DFT results

1. InGaZnO4 in the amorphous phase, O atom (bonded to 1 In, 1 Ga and 1 Zn; 3.12 Å from the defect) at an O vacancy (charge 0; the missing O was bonded to 1 In and 3 Zn; nearest metals Zn at 1.6 Å, In at 1.7 Å, Zn at 1.8 Å, Zn at 2.8 Å and Zn at 3.3 Å): r2SCAN (remark: such values missed their lab check; a learned potential made the glass; includes a lasting rearrangement of the glass) ¹⁷O C_Q 3.40 MHz, quadrupole asymmetry parameter η 0.60